DFT results

[non-spin-polarized r²SCAN+rVV10//rev-vdW-DF2 in VASP] the reaction Ir(C2H4)(Cp)* → Ir(C2H4)* + (Cp)* on IrAl(110) (remark: the same calculation in rev-vdW-DF2 missed its lab check; these minima needn't be the lowest): forward barrier from the local minimum just before the transition state = 0.812 eV, reverse barrier from the local minimum just after the transition state = 0.099 eV
[RPBE//rev-vdW-DF2] reaction Ru(chd)(CO)3* → Ru(CO)3* + chd* on Ru(0001) precovered with 1.3 chd per nm², 1.59 nm² cell, chd: 1,3-cyclohexadiene (remark: the search may have missed a lower arrangement of the layer; the clean surface's value is doubtful): energy of the transition state less that on the clean surface, both relative to the gas = -0.04 eV
[PBE0-D3(BJ)//ωB97X-D3(BJ)] the gas-phase dissociative ionization e⁻ + FeI(CO)3 → FeI(CO)2 + CO⁺ + 2 e⁻ (remark: not checked against measurements; a ground state's spin is unsure): thermochemical threshold energy at 0 K = 14.88 eV
[rev-vdW-DF2] dissociation of adsorbed Rh(CH2CHCH2) into adsorbed Rh(CH2CHCH) and an adsorbed H atom on Si-terminated MnP-type RhSi(011) (axes b < a < c) (remark: the barrier may be too low, as DFT didn't follow the whole path): C-H distance in the transition state (breaking bond) = 1.62 Å, magnitude of the transition state's imaginary frequency (rigid slab) = 751 cm-1, net Bader charge on the adsorbate in the transition state = -1.00 e, zero-point correction to the forward barrier = -0.15 eV